Computed values

At the HSE06 level, W on Al's site in wurtzite AlN in P63mc (charge -1, spin 2, about Cs symmetry, nucleus: N with 3 Al at 1.85 to 1.87 Å and 1 W at 2.09 Å, 2.09 Å from the atom with the most spin) (remark: sensitive to the k-mesh) shows a ¹⁴N A-tensor eigenvalue of smallest magnitude of 0.30 MHz, an intermediate-magnitude principal value of the ¹⁴N hyperfine tensor of 0.37 MHz, an A(¹⁴N) principal value (largest in magnitude) of -2.22 MHz and a core contribution to A_iso(¹⁴N) of -0.72 MHz.

According to HSE06, Ir on Si's site in beta-Si3N4 in P63/m (charge -1, spin 1, about Cs symmetry, nucleus: N with 2 Si at 1.66 to 1.67 Å and 1 Ir at 1.94 Å, 1.94 Å from the atom with the most spin) (remark: the ground state is unsure) has a ¹⁴N A-tensor eigenvalue of smallest magnitude of 3.08 MHz, an intermediate-magnitude principal value of the ¹⁴N hyperfine tensor of 9.23 MHz, an A(¹⁴N) principal value (largest in magnitude) of 12.2 MHz and a core contribution to A_iso(¹⁴N) of -4.39 MHz.

At the HSE06 level, an Al_B-N_B pair in hexagonal BN (at the measured lattice, charge +1, spin 1/2, about C1 symmetry, nucleus: N with 1 N at 1.38 Å and 2 B at 1.46 to 1.48 Å, 1.38 Å from the atom with the most spin) shows a ¹⁴N A-tensor eigenvalue of smallest magnitude of -3.70 MHz, an intermediate-magnitude principal value of the ¹⁴N hyperfine tensor of -3.94 MHz, an A(¹⁴N) principal value (largest in magnitude) of 14.3 MHz and a core contribution to A_iso(¹⁴N) of -5.00 MHz.

According to HSE06, B on Ga's site next to interstitial Ga in wurtzite GaN in P63mc (charge 0, spin 1/2, about Cs symmetry, nucleus: N with 1 B at 1.32 Å and 2 Ga at 1.88 Å, with the most spin) has a ¹⁴N A-tensor eigenvalue of smallest magnitude of -2.19 MHz, an intermediate-magnitude principal value of the ¹⁴N hyperfine tensor of -2.45 MHz, an A(¹⁴N) principal value (largest in magnitude) of 50.2 MHz and a core contribution to A_iso(¹⁴N) of -17.6 MHz.